Q: What does TASK on r2SCAN geometries give for InSb (F-43m) with Sc on 3.12% of the In sites (4.5×10²⁰ cm⁻³) (periodic array of neutral dopants, at the undoped r2SCAN+rVV10 lattice, no spin-orbit coupling) (remark: not checked against measurements)?
A: The average energy of the resonant Sc d level in the conduction band (VBM = 0) is 1.85 eV, the E_min − E_VBM for the Sc d level in the conduction band is 1.61 eV, the top of the Sc-derived d level resonant in the conduction band, referenced to Ev is 2.28 eV, the filling factor of the Sc d level inside the conduction band (CB) is 0.0 % and the Sc site-projected character of the CB-resonant Sc d state is 47 %.